Computed values

An O vacancy with added F (charge +1; 1.4 Å into the amorphous Al2O3 from the interface; nearest its centre are F at 0.0 Å, Al at 1.7 Å and O at 2.5 Å) in a stack of amorphous Al2O3 on bixbyite In2O3(001) was studied in PBEsol on HSE06 geometries (remark: atoms' shifts narrowly missed their lab check; one small model of the interface), where its initial-state shift in the 3d binding energy of one indium atom caused by the defect centered 3.3 Å away equals 0.31 eV, its initial-state shift in the 1s binding energy of one oxygen atom caused by the defect centered 3.4 Å away equals 0.15 eV and its initial-state shift in the 1s binding energy of one oxygen atom caused by the defect centered 3.5 Å away equals 0.36 eV.